ScLiAsH [P6̄m2, No. 187] / GGA-PBE / formation energy: -0.77 eV per atom
Fe2Cr4TeS7 [R3m] / r²SCAN / formation energy: -0.82 eV per atom
AgNa₂H₃ [Cmc2₁, No. 36] / r²SCAN / formation energy: -0.16 eV per atom
Ga₂RhMg [Fm3̄m, No. 225] / GGA-PBE / formation energy: -0.33 eV per atom
Na2TcO3 [C2/m], no spin / r2SCAN+rVV10 / formation energy: -1.74 eV per atom
GaMnSb₂O₆ [P1̄, No. 2] / r2SCAN+rVV10 / formation energy: -1.75 eV per atom
Ba2ReTcO6 [P4/mmm] / r²SCAN / formation energy: -2.36 eV per atom
Cu₂La₂KAs₃ [P6₃/mmc, No. 194] / r²SCAN / formation energy: -1.02 eV per atom